Computed values

Formula, System, Method, Remark, Average Bader charge per Sr atom [e], Average Bader charge per Hf atom [e], Average Bader charge per O atom [e]
t-HfO2:Sr (P42/nmc) with 6.25% Sr on the cation sublattice and 3.12% charge-compensating V_O on the O sublattice, "Hf30Sr2O62 SQS supercell, one configuration, matched to the polar phase's (001) plane at 0% biaxial strain, own lowest-energy orientation", r2SCAN+rVV10, "the tetragonal cell is distorted, and is tetragonal only on average", 1.60, 2.73, -1.37
antipolar orthorhombic (Pbca) HfO2 with Sr on 3.12% of the cation sites and compensating vacancies on 1.56% of the O sites, "clamped to the polar phase's (111) plane at +2% biaxial strain, in its own lowest orientation, one quasi-random Hf31SrO63 cell", r2SCAN+rVV10, -, 1.61, 2.73, -1.37